Calculations on Ni(CH3N(CH3)CH2C(CH3)O)/NiSi(111) (Ni/Si-terminated) with rev-vdW-DF2 yield a length of the Ni–N bond in the adsorbed state of 2.05 Å and a maximum C-N bond length within the adsorbate of 1.50 Å.